Computed values

OH-terminated β-Ga2O3(010) with 5.8 terminal OH/nm² plus 5.8 bridging OH/nm², reaction OH* + AcOH → OAc* + H2O (surface group's replacement), 1.37 nm² supercell by r²SCAN+rVV10 => d_Ga-O (new bond, final state) 2.09 angstrom